Simulation summary

## ZrTl2Cl4Br2 (space group #12)
GGA-PBEsol results
orientationally averaged effective hole mass (harmonic average): 1.365 m0
modulus of rigidity (Hill average): 2.90 GPa
E_VRH: 8.01 GPa
Poisson's ratio (Voigt–Reuss–Hill average): 0.383
speed of sound (longitudinal, polycrystalline): 1.737 km s⁻¹

## ordered Al0.25Ga1.75GeO5 (space group #3)
GGA-PBEsol results
remark: doubtful
orientationally averaged effective hole mass (harmonic average): 3.493 m0

## Ti2ScKO6 (space group #15)
r²SCAN+D3(BJ)-ATM results
orientationally averaged effective hole mass (harmonic average): 2.679 m0

## KIn2F7 (space group Cmmm)
r²SCAN results
remark: doubtful
orientationally averaged effective hole mass (harmonic average): 4.449 m0